* ordered Zr0.2Ti0.8N (Immm): PET-MAD-S 1.6 (machine-learned potential) Voigt–Reuss–Hill shear modulus 147.8 GPa, isotropic Young's modulus in the Voigt–Reuss–Hill (VRH) scheme 369.0 GPa, νH 0.248, aggregate compressional wave velocity VP 8.733 km s⁻¹, transverse elastic wave velocity in the polycrystal 5.052 km s⁻¹, θD^el 771.9 K
* Cd5S3SeTe (Cm), neutral Se_{S} (site 2 of 3), 30-atom cell: HSE06 calculated max. energy gap near EF 0.700 eV, calculated occupied-unoccupied gap 0.700 eV